Crystal, Case, Method, Remark, Result
the aqueous cleavage of the Si-N bond of Si(OH)3-NH2 (a cluster model of silicon nitride) by HF2⁻, "1 further explicit water, etchant at 1 mol/L, associative path", ωB97M-V/C-PCM//B3LYP-D4, this method missed its lab check; with so few waters the barrier may be far off; ωB97M-V's Si-N barriers are far below those from measured etch rates, Δ‡G at 25 °C (greatest increase from the reactants or any preceding local minimum) 52.9 kJ/mol; log10(k_Eyring/s⁻¹) per bond at 25 °C with 1 mol/L etchant 3.5
"aqueous Ge(OH)₃-OGe(OH)₃ + H₃PO₄ reaction (Ge–O cleavage, GeO₂ cluster model)", "1 more explicit water molecule(s), etchant 1 M, non-lowest associative channel", ωB97M-V/C-PCM//B3LYP-D4, this method missed its lab check, Δ‡G at 25 °C (greatest increase from the reactants or any preceding local minimum) 40.5 kJ/mol
aqueous-phase hydrolysis of the Si-N linkage by H₃O⁺ in the SiF₃-NHCH₃ cluster representing SiCN, "with 3 extra explicit water molecules and 1 M etchant, via an associative route", PBE0-D3(BJ)/SMD//B3LYP-D4, "this method missed its lab check; probably too high, as the hydronium must stay beside the bond; ωB97M-V's Si-N barriers are far below those from measured etch rates", Gibbs free energy of activation ΔG‡ at 25 °C for the greatest climb from the reactants or any previously reached minimum (whether or not on the path) 57.8 kJ/mol; log10(k_Eyring/s⁻¹) per bond at 25 °C with 1 mol/L etchant 2.7
cleavage of the W–O bond by aqueous F⁻ in the WO₂(OH)-OWO₂OH cluster model of WO₃, "plus 6 explicit H2O, etchant conc. 1 M, route beginning with attachment of the incoming group to the metal", PBE0-D3(BJ)/SMD//B3LYP-D4, "this method missed its lab check; the metal has fewer neighbors than in many solids, so may react far more easily than its film; the metal may hold too few waters; ωB97M-V's barriers on metals are below measured ones; forms with a further bridge, which can be much lower, were left out", Δ‡G at 25 °C (greatest increase from the reactants or any preceding local minimum) 40.0 kJ/mol; log10(k_Eyring/s⁻¹) per bond at 25 °C with 1 mol/L etchant 5.8